Calculated properties

Within HSE06, SrNb2O6 (Pbcn) is found to have a formation enthalpy of -3.0 eV per atom.

Within r2SCAN+rVV10, In7AsP6 (Cmc21) is found to have a formation enthalpy of -0.3 eV per atom.

Within r2SCAN+U, Ca8Ti7H4O20 (P1) is found to have a formation enthalpy of -3.0 eV per atom.

Ag₂GeS₂Se₂Zn (C2) was studied in r2SCAN, where its formation enthalpy equals -0.4 eV per atom.

AgAuBeO₄ (Cmme) was studied in r2SCAN+rVV10, where its formation enthalpy equals -0.9 eV per atom.

Within HSEsol, Cl₈F₄H₁₂N₃RbSn₄ (P1) is found to have a formation enthalpy of -1.2 eV per atom.

Within r2SCAN+rVV10, Cs₉PTe₃ (Pm3̄m) is found to have a formation enthalpy of -1.0 eV per atom.

Ba₄Nb₉O₁₆ (I4/mmm) was studied in r2SCAN, where its formation enthalpy equals -2.8 eV per atom.

CLaNaO₄ (Pnma) was studied in r2SCAN+rVV10, where its formation enthalpy equals -2.5 eV per atom.

CaMgSnTe₃ (P3m1) was studied in r2SCAN+rVV10, where its formation enthalpy equals -1.0 eV per atom.

Within r2SCAN+rVV10, Au₃Sr₂ (R3̄m) is found to have a formation enthalpy of -0.7 eV per atom.

Within r2SCAN, Al4Nb3O14 (P-1) is found to have a formation enthalpy of -3.0 eV per atom.

Within r2SCAN+rVV10, KHf4Cu2Si4P2Se2F (I4/mmm) is found to have a formation enthalpy of -1.1 eV per atom.

Ba₇Co₂Nb₂O₂₁Ta₃ (R3̄m) was studied in r2SCAN, where its formation enthalpy equals -3.0 eV per atom.

Within r2SCAN, Ba₄Bi₂O (I4mm) is found to have a formation enthalpy of -1.7 eV per atom.

Within r2SCAN, CoNi₇Si₈ (P1̄) is found to have a formation enthalpy of -0.5 eV per atom.

La₆NpO₅₄Ta₁₇ (P1̄) was studied in r2SCAN, where its formation enthalpy equals -3.3 eV per atom.

Within r2SCANh, O₄₇RuSb₃₂ (P1) is found to have a formation enthalpy of -1.3 eV per atom.

Within r2SCAN+rVV10, CsRh₁₄Te₂ (P4/mmm) is found to have a formation enthalpy of -0.1 eV per atom.

Within r2SCAN, LaYSn6 (Fm-3m) is found to have a formation enthalpy of -0.5 eV per atom.

Ga₁₄N₁₆SiTc (Cm) was studied in r2SCAN, where its formation enthalpy equals -0.5 eV per atom.

Al₂Co₄NaTe₂ (P4/mmm) was studied in r2SCAN, where its formation enthalpy equals -0.3 eV per atom.

CuLaSb₂ (P4/nmm) was studied in r2SCAN, where its formation enthalpy equals -0.8 eV per atom.

Sn6As4OS (Cm) was studied in r2SCAN, where its formation enthalpy equals -0.2 eV per atom.